Simulation summary

| compound | symmetry | case | functional | remark | surface energy per unit area [J m-2] |
|---|---|---|---|---|---|
| Ti2Ag | I4/mmm | (110) surface, 10.4 Å film | PBEsol | doubtful: it includes the strain energy of another functional's geometry | 2.04 |